Computed values

1. C17H15BrO4 (space group P-1): r²SCAN + spin-orbit coupling hole-band spin splitting 0.00 meV, α (VB spin splitting) 0.00 eV Å, magnitude of the conduction-band spin splitting 0.00 meV, conduction-band spin-splitting constant α 0.00 eV Å
2. triclinic Sr4ZrN4 (space group P-1): r²SCAN + spin-orbit coupling hole-band spin splitting 0.00 meV, α (VB spin splitting) 0.00 eV Å, magnitude of the conduction-band spin splitting 0.00 meV, conduction-band spin-splitting constant α 0.00 eV Å
3. monoclinic Na2CeCu2S4 (space group C2/m): r²SCAN + spin-orbit coupling hole-band spin splitting 0.00 meV, α (VB spin splitting) 0.00 eV Å, magnitude of the conduction-band spin splitting 0.00 meV, conduction-band spin-splitting constant α 0.00 eV Å
4. C6H12N4OS (space group P-1): r²SCAN + spin-orbit coupling hole-band spin splitting 0.00 meV, α (VB spin splitting) 0.00 eV Å, magnitude of the conduction-band spin splitting 0.00 meV, conduction-band spin-splitting constant α 0.00 eV Å
5. monoclinic SrAsS3 (space group P21/c): r²SCAN + spin-orbit coupling hole-band spin splitting 0.00 meV, α (VB spin splitting) 0.00 eV Å, magnitude of the conduction-band spin splitting 0.00 meV, conduction-band spin-splitting constant α 0.00 eV Å
6. tetragonal KSb4F13 (space group I-4): r²SCAN + spin-orbit coupling hole-band spin splitting 0.00 meV, magnitude of the conduction-band spin splitting 0.00 meV
7. monoclinic Ge2P2S6 (space group Pc): r²SCAN + spin-orbit coupling hole-band spin splitting 0.00 meV, magnitude of the conduction-band spin splitting 9 meV
8. TlPbBr3 (space group R3c): r²SCAN + spin-orbit coupling hole-band spin splitting 36 meV, α (VB spin splitting) 0.58 eV Å, magnitude of the conduction-band spin splitting 260 meV, conduction-band spin-splitting constant α 1.7 eV Å
9. monoclinic C18H32CdN6O8 (space group C2): r²SCAN + spin-orbit coupling hole-band spin splitting 3 meV, magnitude of the conduction-band spin splitting 0.00 meV
10. tetragonal Ba2AtBrF2 (space group P4mm): r²SCAN + spin-orbit coupling hole-band spin splitting 0.00 meV, magnitude of the conduction-band spin splitting 0.00 meV
11. triclinic RbSb2Se4 (space group P-1): r²SCAN + spin-orbit coupling hole-band spin splitting 0.00 meV, α (VB spin splitting) 0.00 eV Å, magnitude of the conduction-band spin splitting 0.00 meV, conduction-band spin-splitting constant α 0.00 eV Å
12. C6H15N3O7 (space group P21): r²SCAN + spin-orbit coupling hole-band spin splitting 0.00 meV, magnitude of the conduction-band spin splitting 0.00 meV